Simulation summary

According to PBEsol, the (11-20) surface of MgZnO2 (P3m1) (6.5 Å film) has a nearest-neighbor distance averaged over all atoms of 1.908 angstrom, a separation of the film's two opposite outermost atomic planes of 5.001 angstrom and a smallest interatomic separation of 1.868 angstrom.

According to LDA, the (11$\bar{2}$0) TaNbC$_{2}$ surface (R$\bar{3}$m) (7.8 Å thick) has a nearest-neighbor distance averaged over all atoms of 2.128 angstrom, a separation of the film's two opposite outermost atomic planes of 6.254 angstrom and a smallest interatomic separation of 2.059 angstrom.

At the PBEsol level, the (110) surface of rubidium hexafluoronickelate(IV) (Fm$\bar{3}$m) (5.9 Å thick) shows a nearest-neighbor distance averaged over all atoms of 2.022 angstrom, a separation of the film's two opposite outermost atomic planes of 5.203 angstrom and a smallest interatomic separation of 1.779 angstrom.

According to PBEsol, the (11$\bar{2}$0) CuZnO$_{2}$ surface (P3m1) (9.6 Å thick) has a nearest-neighbor distance averaged over all atoms of 1.894 angstrom, a separation of the film's two opposite outermost atomic planes of 8.158 angstrom and a smallest interatomic separation of 1.821 angstrom.

At the PBEsol level, the (010) InGa$_{2}$Al$_{3}$As$_{6}$ surface (Cm) (12.2 Å thick) shows a nearest-neighbor distance averaged over all atoms of 2.462 angstrom, a separation of the film's two opposite outermost atomic planes of 10.98 angstrom and a smallest interatomic separation of 2.427 angstrom.

At the LDA level, the (110) FeNiS$_{4}$ surface (P2/m) (5.4 Å thick) (remark: doubtful) shows a nearest-neighbor distance averaged over all atoms of 2.160 angstrom, a separation of the film's two opposite outermost atomic planes of 3.692 angstrom and a smallest interatomic separation of 2.131 angstrom.

At the PBEsol level, the (010) surface of Sc2Sb2SeTe5 (Cm) (8.0 Å film) shows a nearest-neighbor distance averaged over all atoms of 2.750 angstrom, a separation of the film's two opposite outermost atomic planes of 7.853 angstrom and a smallest interatomic separation of 2.593 angstrom.

According to PBEsol, the (110) rocksalt sodium bromide surface (4.2 Å thick) has a nearest-neighbor distance averaged over all atoms of 2.791 angstrom, a separation of the film's two opposite outermost atomic planes of 2.277 angstrom and a smallest interatomic separation of 2.791 angstrom.

At the PBE level, the (110) surface of CsCl-type SiCo (Pm-3m) (5.9 Å film) shows a nearest-neighbor distance averaged over all atoms of 2.366 angstrom, a separation of the film's two opposite outermost atomic planes of 4.112 angstrom and a smallest interatomic separation of 2.313 angstrom.

According to PBE, the (111) L12 PdPt$_{3}$ surface (9.1 Å thick) has a nearest-neighbor distance averaged over all atoms of 2.782 angstrom, a separation of the film's two opposite outermost atomic planes of 7.011 angstrom and a smallest interatomic separation of 2.773 angstrom.

According to r2SCAN, the (110) VWSi$_{4}$ surface (C2/m) (8.8 Å thick) has a nearest-neighbor distance averaged over all atoms of 2.509 angstrom, a separation of the film's two opposite outermost atomic planes of 7.613 angstrom and a smallest interatomic separation of 2.455 angstrom.

At the PBEsol level, the (100) Ti$_{2}$GeSi$_{3}$ surface (C2) (4.2 Å thick) shows a nearest-neighbor distance averaged over all atoms of 2.468 angstrom, a separation of the film's two opposite outermost atomic planes of 2.458 angstrom and a smallest interatomic separation of 2.411 angstrom.